trigonal PtNbSe₂Te₂ (No. 164); rVV10; bulk modulus: 42 GPa
orthorhombic intermetallic Ti₅In (No. 65); PET-MAD-S 1.6 (machine-learned potential); bulk modulus: 99 GPa
trigonal Mg₂PbCl₆ (magnesium lead chloride) (No. 162); DFT (LDA); bulk modulus: 44 GPa
In2SnAs (P63/mmc); DFT-PBEsol; bulk modulus: 54 GPa